compound	space group	case	method	remark	result
L10 NiPt	P4/mmm	Na substituting for Ni, 1 in 16	r²SCAN	doubtful: it includes the strain energy of another functional's geometry	ΔE_sub 0.70 eV
CsHO(100) surface	Pnma, No. 62	t_film = 8.8 Å	PBEsol	-	ionisation energy 3.57 eV
TiMo2Al8	Cm, No. 8	Fe atom occupying a Mo lattice site (Fe_{Mo}) (next to 12 Al), on 1 of 10 sublattice sites	HSE06	-	N(E) within ~0.4 eV of E_F 0.302 states/eV per atom; spin polarization ratio near the Fermi energy 2.00 %; total spin magnetic moment of the cell 2.406 μB; largest atomic spin magnetic moment 2.767 μB
Ca4Ag4BiSb3	Pm, No. 6	-	r²SCAN+D3(BJ)-ATM	-	ΔH_mix relative to CaAgSb (Pnma) and CaAgBi (Pnma) 1.436 meV atom⁻¹
BaMg2Ag4Zn	R-3m	Pt substituting for Ag (13-fold site), 1 in 16	HSE06	-	ΔE_sub -1.30 eV
MgZnSe2(100) surface	Pmn21, No. 31	t_film = 10.2 Å	PBEsol	-	electron affinity 3.71 eV
Sc3Cu3Se4S2	Cm, No. 8	-	PBEsol	doubtful	ε_∞ (isotropic average) 12.34; long-wavelength refractive index n_∞ averaged over polarisation directions 3.513
HfZr2MoN4	P3m1, No. 156	neutral Zr-on-Hf antisite (Zr_{Hf}), 32-atom supercell, referenced to the pure elements	r²SCAN+SOC	doubtful: it includes the strain energy of another functional's geometry	formation energy -0.13 eV
Ag2Al(001) surface	C2/c, No. 15	t_film = 11.5 Å	PBEsol	-	N(E) within ~0.2 eV of E_F 0.299 states/eV per atom
IrCo3Al4	P4/mmm, No. 123	neutral Co-on-Ir antisite (Co_{Ir}), simulation box of 32 atoms	PBEsol	-	total spin magnetic moment of the cell 0.010 μB; largest atomic spin magnetic moment 0.004 μB
GaAl7As4Sb4	R3	neutral Al interstitial, 32-atom cell, from the pure elements	PBEsol	-	formation energy 1.66 eV
Al2TeSe	P3m1, No. 156	Ge atom occupying an Al lattice site (Ge_{Al}) (site 2 of 4), on 1 of 16 sublattice sites	mTASK	doubtful: the moment doesn't fit the electron count, so bands are partly filled on this k-mesh	theoretical widest band gap in the vicinity of the Fermi level 0.272 eV; theoretical energy separation between the highest filled and lowest empty states 0.000 eV
In2AlSb3(010) surface	Cm, No. 8	t_film = 5.8 Å	HSE12s+SOC	-	theoretical band-gap energy 0.00 eV
Hf3Ni2Si2Ge2	Cm, No. 8	-	TM	doubtful: it includes the strain energy of another functional's geometry	ΔH_mix relative to Hf3Ni2Si4 (C2/m) and Hf3Ni2Ge4 (C2/m) 7.516 meV atom⁻¹
MgPtSn	P-62m, No. 189	-	PET-OMat-S (machine-learned potential)	-	volume 19.5 Å3/atom
W2MoVO8	Cmmm, No. 65	-	PET-OMat-S (machine-learned potential)	doubtful: it relaxed to a cell whose proportions differ from the given one's by over 8%	volume 11.9 Å3/atom
RbBe4As3	P4/mmm, No. 123	neutral vacancy on the As sublattice (V_{As}) (8-fold site), 64-atom supercell, referenced to the pure elements	HSE06	doubtful: it includes the strain energy of another functional's geometry	formation energy 3.34 eV
Gd2Te3(100) surface	Pnma, No. 62	t_film = 17.9 Å	PBEsol	-	largest atomic spin magnetic moment 6.972 μB
YMn2Si(11-20) surface	R3m, No. 160	t_film = 11.5 Å	vdW-DF2	-	workfunction 4.27 eV
SrY3Co	R-3m	-	HSE03	-	N(E) within ~0.4 eV of E_F 1.097 states/eV per atom
Sr3Rh2Cu	R-3c, No. 167	neutral vacancy on the Rh sublattice (V_{Rh}), simulation box of 24 atoms	MS-B86bl	-	N(E) within ~0.4 eV of E_F 0.564 states/eV per atom
Zr3TaC2	P-3m1, No. 164	-	PBEsol	-	formation energy from the elements -0.62 eV per atom
MnPd5	Amm2	neutral Pd vacancy (site 3 of 3), 36-atom cell	PBEsol	-	mean radial shift ⟨Δr⟩ of the defect's first neighbours (negative if inward) -0.039 Å; largest displacement of a host atom 0.052 Å
Pd3In	Pm-3m	-	HSE06	-	theoretical band-gap energy 0.00 eV
Fr2NaTlCl6	Fm-3m	Hg substituting for Na, 1 in 4	HSE06	-	ΔE_sub 3.18 eV
Pd7Au6Sn3	P4/mmm, No. 123	neutral interstitial C (C_{i}), 32-atom supercell, referenced to the pure elements	LDA	doubtful: it includes the strain energy of another functional's geometry	formation energy 4.09 eV
La2Fe2Al2C	C2/m	-	PBEsol	without LO-TO splitting	highest-frequency Γ mode without LO–TO splitting 844 1/cm
Hf3Au5(110) surface	P4/mmm, No. 123	t_film = 4.9 Å	r²SCAN	-	N(E) within ~0.2 eV of E_F 0.657 states/eV per atom
ZrCoC	P-62m	(10-10) surface, 5.1 Å film	PBEsol+DMFT	-	theoretical band-gap energy 0.00 eV
SbBrCl3	P1, No. 1	I atom occupying a Br lattice site (I_{Br}) (site 1 of 2), on 1 of 6 sublattice sites	r²SCAN+D3(BJ)	-	a-axis lattice constant 6.840 Å; b-axis length 6.889 Å; lattice parameter c 7.657 Å; avg. dopant–NN distance 2.723 Å; change in cell volume per atom 1.610 %
WPt9In2	P4/mmm, No. 123	neutral vacancy on the In sublattice (V_{In}), 24-atom supercell, referenced to the pure elements	MACE-MPA-0 (machine-learned potential)	-	formation energy 2.35 eV
V4TiNbGa4	P4/m, No. 83	-	r²SCAN	-	N(E) within ~0.4 eV of E_F 0.680 states/eV per atom; ΔH_mix relative to V2NbGa2 (P4/mbm) and V2TiGa2 (P4/mbm) -2.388 meV atom⁻¹